formula & space group & system & theory & remark & result \\
\hline
Hf(OMe)4 adsorbed on amorphous SiO2 with 4.1 OH per nm² & - & coverage 0.69 per nm², intact & rev-vdW-DF2//r²SCAN+rVV10 & the same calculation in r2SCAN+rVV10 missed its lab check; one small patch, and a learned potential made the glass; counts from the monomer, though the vapour can be largely dimers; the surface is metastable, as it has a lower form & adsorption energy (negative if bound) -1.18 eV \\
(La, Ga) co-substituted perovskite CaTiO3 (2 La on Ca sites and 2 Ga on Ti sites per 8 formula units) & - & one quasi-random cell, stress-free, space group Pm, pseudocubic axes a ≤ b ≤ c, single domain at 0 K and fixed strain & GGA-PBEsol & the same calculation in r2SCAN+rVV10 missed its lab check; the perovskite cell's tilts and polarity may come from its cation order; a very soft mode makes the permittivity uncertain along one axis; functionals disagree over twofold along one direction; the cell is polar, so this may be a frozen ferroelectric's response; r2SCAN+rVV10 overestimates undoped CaTiO3's permittivity & min. principal dielectric constant (static) 88.0; middle eigenvalue of the static dielectric tensor 344; static dielectric constant εs (largest principal component) 384 \\
Ru3Y2Ge5 & Ibam & r²SCAN geometry, c < a < b setting & r²SCAN+SOC & - & ballistic conductance per unit area across the (111) plane 0.101 ×10¹⁵ S/m² \\
I/Al(110) with 8.9 I atoms nm⁻² adsorbed on the originally clean surface & - & simulation cell with a 0.90 nm² cross-section parallel to the surface & RPBE//r²SCAN+rVV10 & a rebuilt layer, which a real surface needn't reach; r2SCAN+rVV10 missed its lab check on level shifts & WF 5.14 eV; Δφ vs. the unmodified surface 1.11 eV \\
amorphous InGaZnO4 of low density (4.75 g/cm³) & - & Ga atom (bonded to 4 O at 1.83 to 1.87 Å), defect-free, quenched sample 7 & HSE06 on r²SCAN geometries & such values missed their lab check; a learned potential made the glass & ⁷¹Ga C_Q 13.1 MHz \\
Ru & P63/mmc & freestanding 1.07-nm-thick (0001)-oriented thin film, 5 layers of atoms, upper face decorated with ordered fluorine adatoms (7.9 nm⁻²), J ∥ [11-20], T = 300 K & PBEsol on rescaled r²SCAN geometries & not checked against measurements & width-normalised ballistic conductance for a chemical potential shift of -0.2 eV 17.1 G₀/nm; width-normalised ballistic conductance for a chemical potential shift of -0.1 eV 19.2 G₀/nm; width-normalised ballistic conductance for a chemical potential shift of +0.1 eV 20.5 G₀/nm; width-normalised ballistic conductance for a chemical potential shift of +0.2 eV 20.5 G₀/nm \\
amorphous oxide of In and Ga in the atomic ratio 1:2 & - & O atom (bonded to 3 Ga; 2.53 Å from the defect) at interstitial H (charge +1; as a hydroxyl; nearest metals Ga at 2.5 Å, Ga at 2.5 Å, Ga at 2.7 Å, Ga at 3.3 Å and Ga at 3.5 Å) & r²SCAN & not checked against measurements; a learned potential made the glass; without the cell's charged background, about 0.2 eV higher per unit of positive charge; with the core hole its sign may differ & initial-state O 1s core-level binding energy shift relative to the O average in the defect-free film -0.06 eV; O 1s binding energy shift in the initial-state approximation, relative to the same atom without the defect 0.34 eV \\
F2/β-Ga2O3(010) (clean surface) & - & coverage 0.73 per nm², reacted: split into 2 × F (on Ga), 1 F-F bond opened & HSE06-D3//r²SCAN+rVV10 & not checked against measurements; its spin isn't that in which it was relaxed; the program warned about an electronic state; the gap nearly closes, so it's sensitive to the cell and method; the surface is metastable, as it has a lower form & reactive adsorption energy relative to the gas-phase molecule (negative = exothermic) -4.73 eV \\
the reaction CH3C(O)2CHC(CH)O* → CH3C(O)2CHC(C)O* + H* on Mo(110) & - & - & rev-vdW-DF2 & this method missed its lab check & activation energy from the adsorbed reactant 0.86 eV \\
Al(Me-amd)I adsorbed on Al/Rh-terminated RhAl(110) & - & Me-amd: N,N'-dimethylacetamidinate & r²SCAN+rVV10//rev-vdW-DF2 & the same calculation in rev-vdW-DF2 missed its lab check; a pose with a barely broken bond is lower; some starts fell apart, so it may be short-lived & formation energy relative to Al(s), CH4(g), NH3(g), HI(g) and H2(g) 0.29 eV \\
hydroxyl-terminated α-Al2O3(0001), 15.3 bridging OH per nm² & - & reaction O-H* + Mo(NtBu)2(NMe2)2 → O-Mo(NtBu)2(NMe2)* + HNMe2 (first ligand exchange), cell cross-section 1.37 nm² parallel to the surface & transition-state theory on rev-vdW-DF2//r²SCAN+rVV10 & r2SCAN+rVV10 missed its lab check on barriers & log10(k/s⁻¹) from the adsorbed state at 100 °C 2.4; log10(k/s⁻¹) from the adsorbed state at 200 °C 4.3; log10(k/s⁻¹) from the adsorbed state at 300 °C 5.5; log10(k/s⁻¹) from the adsorbed state at 400 °C 6.4 \\
Ga(CH3)3 + Si2H6 → GaH(CH3)2 + CH3SiH2SiH3 TS (ligand exchange, gas phase) & - & S = 0 pathway & ωB97X-D3(BJ) & - & unsigned imaginary frequency νi 369 cm^-1; internuclear distance R(Ga–Si) of the additional bond between the two reactant fragments 2.63 angstrom; Mayer bond order of the additional Ga–Si bond between the two reactants 0.28; Hirshfeld charge of the first reactant fragment 0.07 e \\